{"formula": "RbUTaO6", "sg": "Imma", "xc": "r2SCAN", "E_hull [meV atom⁻¹]": 22, "cohesive energy [eV/atom]": 6.53, "ρ_calc [g/cm3]": 6.38, "E_form (SOC) [eV/atom]": -3.088}
{"formula": "VTl₂Br₄Cl₂", "sg": "C2/m", "xc": "r2SCAN+U+rVV10", "size of the Cl NMR quadrupolar coupling CQ [MHz]": 16.5, "highest pure quadrupole resonance frequency of chlorine [MHz]": 8.32}
{"formula": "Sc4Pd5Al", "sg": "P4/mmm", "xc": "r2SCAN", "shortest Pd–Al distance [angstrom]": 2.70, "shortest Sc–Pd distance [angstrom]": 2.82}
{"formula": "Cu₂AgCs₂Br₆", "sg": "C2/m", "xc": "r2SCAN+U+rVV10", "shortest Cu–Br distance [angstrom]": 2.32, "shortest Ag–Br distance [angstrom]": 2.66, "shortest Cs–Br distance [angstrom]": 3.67}
{"formula": "BiSnRh₂", "sg": "P6̄m2", "xc": "r2SCAN", "occupation n_4d per Rh atom": 8.5, "EF-referenced center of mass of the occupied Rh 4d partial DOS [eV]": -2.45, "occupation n_5s per Sn atom": 1.4, "EF-referenced center of mass of the occupied Sn 5s partial DOS [eV]": -7.74, "occupation n_5p per Sn atom": 2.4, "EF-referenced center of mass of the occupied Sn 5p partial DOS [eV]": -3.26}
{"formula": "ZnSrBaS₃", "sg": "Pnma", "xc": "r2SCAN+rVV10", "calculated Eg [eV]": 2.5}
{"formula": "Ni3Pt3Al2", "sg": "Pmmm", "xc": "r2SCAN", "reflectance (λ = 450 nm) [%]": 61, "reflectance (λ = 550 nm) [%]": 65, "reflectance (λ = 633 nm) [%]": 63, "reflectance (λ = 650 nm) [%]": 64}
{"formula": "AuMgCa", "sg": "I4/mmm", "xc": "r2SCAN", "ratio of absorption cross-section to particle volume for a small sphere suspended in water at wavelengths of 400 to 700 nm [μm²/μm³]": 31, "ratio of absorption cross-section to particle volume for a small sphere suspended in water at wavelengths of 700 to 1350 nm [μm²/μm³]": 3.2}